Simulation summary

crystal & symmetry & system & method & remark & result \\
\hline
single Fe adatom at a square-microfacet (A-type) step on the Au(111) surface & - & - & transition-state theory on r2SCAN+rVV10 & this method missed its lab check on barriers; the adatom is metastable, as it's lower once it enters or rearranges the surface & per-path rate constant for hopping along the foot of the step at 25 °C 1500 s⁻¹; per-path rate constant for hopping along the foot of the step at 100 °C 120000 s⁻¹; per-path rate constant for hopping along the foot of the step at 250 °C 1.7e+07 s⁻¹; per-path rate constant for hopping along the foot of the step at 400 °C 2.6e+08 s⁻¹ \\
α-quartz GeO$_{2}$ & P3$_{1}$21, No. 152 & Al–P complex (AlGe–PGe), charge +1, spin 1/2, about C1 symmetry, nucleus: Al with 4 O at 1.69 to 1.85 Å, part of the defect, 1.85 Å from the atom with the most spin & PBEsol on HSE06 geometries & HSE06, which gave the structure, may spread the hole too far & net spin within the atom's Voronoi cell -0.010 electrons \\
Co diffusion along the Σ13 (320)[001] symmetric tilt grain boundary in fcc Cu & - & - & RPBE & the same calculation in r2SCAN missed its lab check & activation enthalpy of diffusion in the [001] direction, including any defect formation enthalpy 0.64 eV \\
a-In-Zn-O (cation ratio In:Zn = 2:1) & - & O atom (bonded to 4 In; 3.10 Å from the defect) at interstitial H (charge +1; as a hydroxyl; nearest metals Zn at 2.4 Å, In at 2.5 Å, Zn at 2.5 Å, In at 2.9 Å and Zn at 3.1 Å) & r2SCAN & not checked against measurements; a learned potential made the glass; without the cell's charged background, about 0.2 eV higher per unit of positive charge; with the core hole its sign may differ & ΔE$_{B}$(O 1s, initial state) with respect to the pristine-film O average 0.11 eV; O 1s binding energy shift without final-state effects, relative to the same atom in the absence of the defect 0.13 eV \\
tantalum substituting for hafnium near the interface of amorphous HfO$_{2}$ on amorphous SiO$_{2}$ & - & 7-coordinated site (all O) in amorphous HfO$_{2}$, 0.1 Å away from interface 2 & r2SCAN & one site in one model; includes a wider rearrangement of the stack; the same calculation in HSE06 missed its lab check & effective correlation energy U (negative for negative-U behavior), charge state 0 -0.41 eV \\
H-covered AlN(0001) & - & reaction B(C2H5)3(g) + H* → B(C2H5)2* + C2H6(g) (exchange with a surface group; the molecule's C atom bonds to the surface group's H atom, and the rest of the molecule stays on the surface) at a surface Al atom, H on three top atoms in four, 1.00 nm² cell & transition-state theory on HSE06-D3(BJ)//r2SCAN+rVV10 & not checked against measurements & log10 surface reaction rate constant (s⁻¹, from the adsorbed state, 1100 °C) 7.8; log10 surface reaction rate constant (s⁻¹, from the adsorbed state, 1350 °C) 8.5; log10 surface reaction rate constant (s⁻¹, from the adsorbed state, 1600 °C) 9.1 \\
O$_{2}$ on the (101) surface of α-cristobalite SiO$_{2}$ carrying 4.9 Si–H groups per nm² & - & undissociated, 0.61 molecules/nm² & r2SCAN+rVV10 & at best metastable, as a reacted form is lower in r2SCAN+rVV10 & shortest non-bonded adsorbate O to surface Si distance 3.36 angstrom; largest Δd(O-O) on adsorption 0.000 angstrom \\
α-AlF3(01-12) at its fivefold site & - & ligand transfer F* + SiCl4 → Cl* + SiFCl3, which hands Cl to a top Al atom (originally bonded to 5 F; already with 1 Cl in place of as many F), 1.92 nm² cell & r2SCAN+rVV10 & not checked against measurements & energy of the deepest minimum found relative to the separated reactants -1.31 eV \\
ordered Hf$_{0.5}$Zr$_{0.5}$O$_{2}$ & Pc, No. 7 & Co-for-Hf substitution (CoHf), polar orthorhombic phase, Hf and Zr in alternate (001) planes, charge -3, spin 1, about C1 symmetry, nucleus: O with 1 Hf at 2.08 Å, 2 Zr at 2.11 to 2.17 Å and 1 Co at 2.35 Å, 2.35 Å from the atom with the most spin & HSE06 & - & atomic p spin population ρ$_{p}$ (PAW sphere) 0.013 electrons \\
a-In-Zn-O (cation ratio In:Zn = 5:1) & - & O atom (bonded to 3 In and 1 Zn; 2.78 Å from the defect) (the higher in coupling of 2 such) at an O vacancy (charge 0; the missing O was bonded to 3 In; nearest metals In at 1.5 Å, In at 1.9 Å, In at 2.7 Å, In at 2.8 Å and Zn at 2.9 Å) & HSE06 on r2SCAN geometries & such values missed their lab check; a learned potential made the glass & ¹⁷O C_Q 3.09 MHz \\
the gas-phase protolysis SnCl2I2 + HI → SnClI3 + HCl & - & - & PW6B95-D3(BJ)//ωB97X-D3(BJ) & the same calculation in ωB97M-V missed its lab check on activation energies & enthalpy of activation at 298 K (singlet pathway, from separated reactants) 63.8 kJ/mol \\
N$_{2}$ on a fluorinated rutile TiO$_{2}$(110) slab with 5.2 terminal and 5.2 bridging F per square nanometre & - & undissociated, 0.87 molecules/nm² & r2SCAN+rVV10 & the surface is metastable, as it has a lower form & shortest non-bonded adsorbate N to surface Ti distance 3.91 angstrom; largest Δd(N-N) on adsorption 0.000 angstrom \\